Simulation summary

Q: What does harmonic transition-state theory on optB88-vdW//rev-vdW-DF2 give for the reaction Al(acac)Cl* → AlCl* + acac* on Al-terminated RuAl(100) (acac: acetylacetonate) (remark: the same calculation in rev-vdW-DF2 missed its lab check on barriers)?
A: The base-10 logarithm of the forward reaction rate constant in s⁻¹ at 200 °C is -4.4, the base-10 logarithm of the forward reaction rate constant in s⁻¹ at 300 °C is -0.9, the base-10 logarithm of the forward reaction rate constant in s⁻¹ at 400 °C is 1.6 and the log10 kb (s⁻¹ per site, unit coverages) at 300 °C is 12.2.

Task: estimate the harmonic transition-state theory on rev-vdW-DF2 result for scission of a ring bond in cyclo[C(CHC)CHCHCHCH]*, yielding CHCHCHCHCCHC*, on Ir(111) (remark: this method missed its lab check on barriers).
Answer: base-10 logarithm of the forward reaction rate constant in s⁻¹ at 200 °C 0.5, base-10 logarithm of the forward reaction rate constant in s⁻¹ at 300 °C 2.7, base-10 logarithm of the forward reaction rate constant in s⁻¹ at 400 °C 4.3 and log10(k_rev/s⁻¹) at 300 °C 2.8

Task: estimate the harmonic transition-state theory on RPBE//rev-vdW-DF2 result for the reaction IrCl(CO)2* → IrCl(CO)* + CO* on Al/Ir-terminated IrAl(110) (remark: the barrier may be too low, as DFT didn't follow the whole path).
Answer: base-10 logarithm of the forward reaction rate constant in s⁻¹ at 200 °C 11.4, base-10 logarithm of the forward reaction rate constant in s⁻¹ at 300 °C 11.6, base-10 logarithm of the forward reaction rate constant in s⁻¹ at 400 °C 11.7 and log10 kb (s⁻¹ per site, unit coverages) at 300 °C 4.7

Q: What does harmonic transition-state theory on rev-vdW-DF2 give for MoN(CO)(a) → MoN(a) + CO(a) on the molybdenum (110) surface (remark: this method missed its lab check on barriers; the saddle is mainly another motion than the bond's breaking)?
A: The base-10 logarithm of the forward reaction rate constant in s⁻¹ at 200 °C is 7.3, the base-10 logarithm of the forward reaction rate constant in s⁻¹ at 300 °C is 8.2, the base-10 logarithm of the forward reaction rate constant in s⁻¹ at 400 °C is 8.9 and the log10 kb (s⁻¹ per site, unit coverages) at 300 °C is 12.7.

Task: estimate the harmonic transition-state theory on r2SCAN+rVV10//rev-vdW-DF2 result for dissociation of adsorbed SiHI3 into SiI3* and H* on Si-terminated Mo3Si(110) (remark: the same calculation in rev-vdW-DF2 missed its lab check on barriers; it probably has a faster way to split; only an estimate, as no saddle converged).
Answer: base-10 logarithm of the forward reaction rate constant in s⁻¹ at 200 °C 1.6, base-10 logarithm of the forward reaction rate constant in s⁻¹ at 300 °C 3.6, base-10 logarithm of the forward reaction rate constant in s⁻¹ at 400 °C 5.0, log10 kb (s⁻¹ per site, unit coverages) at 300 °C 2.4 and log10 of the reaction probability per gas-surface collision at 300 °C 0.0

Q: What does harmonic transition-state theory on rev-vdW-DF2 give for dissociation of adsorbed CHCHNH into CHCHN* and H* on Si-terminated NiSi2(111) (remark: this method missed its lab check on barriers)?
A: The base-10 logarithm of the forward reaction rate constant in s⁻¹ at 200 °C is 1.9, the base-10 logarithm of the forward reaction rate constant in s⁻¹ at 300 °C is 3.8, the base-10 logarithm of the forward reaction rate constant in s⁻¹ at 400 °C is 5.2 and the log10 kb (s⁻¹ per site, unit coverages) at 300 °C is 8.1.

Q: What does harmonic transition-state theory on RPBE//rev-vdW-DF2 give for SiHBr2* → SiHBr* + Br* on the Si/Ti-terminated C54-TiSi2(131) surface (lattice parameters a < b < c)?
A: The base-10 logarithm of the forward reaction rate constant in s⁻¹ at 200 °C is 12.0, the base-10 logarithm of the forward reaction rate constant in s⁻¹ at 300 °C is 12.2, the base-10 logarithm of the forward reaction rate constant in s⁻¹ at 400 °C is 12.2 and the log10 kb (s⁻¹ per site, unit coverages) at 300 °C is 4.3.

Q: What does harmonic transition-state theory on optB88-vdW//rev-vdW-DF2 give for the elementary step CH3CH2CH2CH* → CH3CH2CH2C* + H* on the Al-terminated (110) surface of γ-TiAl (remark: the same calculation in rev-vdW-DF2 missed its lab check on barriers)?
A: The base-10 logarithm of the forward reaction rate constant in s⁻¹ at 200 °C is 9.8, the base-10 logarithm of the forward reaction rate constant in s⁻¹ at 300 °C is 10.5, the base-10 logarithm of the forward reaction rate constant in s⁻¹ at 400 °C is 10.9 and the log10 kb (s⁻¹ per site, unit coverages) at 300 °C is 5.6.

Q: What does harmonic transition-state theory on RPBE//rev-vdW-DF2 give for the decomposition of adsorbed MoF3 to adsorbed MoF2 and adsorbed F on the silicon-terminated (10-11) face of hexagonal MoSi2 (remark: the surface itself rearranges; a bond is so stretched that an adsorbate may be little more than its pieces; the saddle has no imaginary mode on a rigid slab; the barrier may be too low, as DFT didn't follow the whole path; the barrier may be far too high, as the path may not begin at the reactant's lowest pose; the path may not begin at the reactant's pose)?
A: The base-10 logarithm of the forward reaction rate constant in s⁻¹ at 200 °C is 5.7, the base-10 logarithm of the forward reaction rate constant in s⁻¹ at 300 °C is 6.9 and the base-10 logarithm of the forward reaction rate constant in s⁻¹ at 400 °C is 7.7.

Task: estimate the harmonic transition-state theory on rev-vdW-DF2 result for decomposition of adsorbed Al(CH3)3Cl to adsorbed Al(CH3)2Cl and adsorbed CH3 on Al/Sc-terminated Al3Sc(111) (remark: this method missed its lab check on barriers; an adsorbate has partly split).
Answer: base-10 logarithm of the forward reaction rate constant in s⁻¹ at 200 °C 6.7, base-10 logarithm of the forward reaction rate constant in s⁻¹ at 300 °C 7.6 and base-10 logarithm of the forward reaction rate constant in s⁻¹ at 400 °C 8.2

Q: What does harmonic transition-state theory on r2SCAN+rVV10//rev-vdW-DF2 give for the reaction Ni(Cp)* → Ni(cyclo[CCHCHCHCH])* + H* on Ni/Si-terminated NiSi(111) (remark: the same calculation in rev-vdW-DF2 missed its lab check on barriers; a much lower path may exist)?
A: The base-10 logarithm of the forward reaction rate constant in s⁻¹ at 200 °C is -3.0, the base-10 logarithm of the forward reaction rate constant in s⁻¹ at 300 °C is -0.4, the base-10 logarithm of the forward reaction rate constant in s⁻¹ at 400 °C is 1.5 and the log10 kb (s⁻¹ per site, unit coverages) at 300 °C is -3.1.

Task: estimate the harmonic transition-state theory on RPBE//rev-vdW-DF2 result for the reaction CH3NH2* → CH3* + NH2* on Hf/N-terminated HfN(100) (remark: the program warned about an electronic state).
Answer: base-10 logarithm of the forward reaction rate constant in s⁻¹ at 200 °C -1.3, base-10 logarithm of the forward reaction rate constant in s⁻¹ at 300 °C 1.3, base-10 logarithm of the forward reaction rate constant in s⁻¹ at 400 °C 3.1, log10 kb (s⁻¹ per site, unit coverages) at 300 °C -10.2 and log10 of the reaction probability per gas-surface collision at 300 °C -10.9

Task: estimate the harmonic transition-state theory on rev-vdW-DF2 result for *CH2CHC(O)CHCC + *O → *CHCHC(O)CHCC + *OH on Rh(211) (remark: this method missed its lab check on barriers).
Answer: log₁₀(k1/s⁻¹), forward step, per site with θ = 1 for each adsorbed reactant, T = 200 °C 0.9, log₁₀(k1/s⁻¹), forward step, per site with θ = 1 for each adsorbed reactant, T = 300 °C 2.9, log₁₀(k1/s⁻¹), forward step, per site with θ = 1 for each adsorbed reactant, T = 400 °C 4.4 and log10 kb (s⁻¹ per site, unit coverages) at 300 °C 2.6

Q: What does harmonic transition-state theory on RPBE//rev-vdW-DF2 give for the reaction Co(acac)* + H* → Co* + Hacac* on Co/Si-terminated CoSi(100) (Hacac: acetylacetone (enol), acac: acetylacetonate) (remark: the saddle is only one stage's, and another may be higher; DFT didn't follow the whole path)?
A: The log₁₀(k1/s⁻¹), forward step, per site with θ = 1 for each adsorbed reactant, T = 200 °C is -7.7, the log₁₀(k1/s⁻¹), forward step, per site with θ = 1 for each adsorbed reactant, T = 300 °C is -4.1, the log₁₀(k1/s⁻¹), forward step, per site with θ = 1 for each adsorbed reactant, T = 400 °C is -1.6 and the log10 kb (s⁻¹ per site, unit coverages) at 300 °C is 2.5.

Task: estimate the harmonic transition-state theory on rev-vdW-DF2 result for Ta(NH3)Cl2* decomposition to TaCl2* and NH3* over the N-terminated (10-11) facet of epsilon-TaN (remark: this method missed its lab check on barriers; the barrier may be too low, as DFT didn't follow the whole path).
Answer: base-10 logarithm of the forward reaction rate constant in s⁻¹ at 200 °C 8.1, base-10 logarithm of the forward reaction rate constant in s⁻¹ at 300 °C 8.8, base-10 logarithm of the forward reaction rate constant in s⁻¹ at 400 °C 9.4 and log10 kb (s⁻¹ per site, unit coverages) at 300 °C 4.2

Q: What does harmonic transition-state theory on optB88-vdW//rev-vdW-DF2 give for the reaction cyclo[C(CCH)CCHCHCH]* → cyclo[C(C)CCHCHCH]* + CH* on Al/Ni-terminated NiAl(110) (remark: the same calculation in rev-vdW-DF2 missed its lab check on barriers)?
A: The base-10 logarithm of the forward reaction rate constant in s⁻¹ at 200 °C is -2.5, the base-10 logarithm of the forward reaction rate constant in s⁻¹ at 300 °C is 0.2, the base-10 logarithm of the forward reaction rate constant in s⁻¹ at 400 °C is 2.1 and the log10 kb (s⁻¹ per site, unit coverages) at 300 °C is 5.8.